Simulation summary

silver manganese sulfide (AgMnS2) (C2/m) by r2SCAN (remark: has imaginary modes) -> phonon ω_min (imaginary modes negative) -22 cm⁻¹, frequency of the highest phonon mode 371 cm⁻¹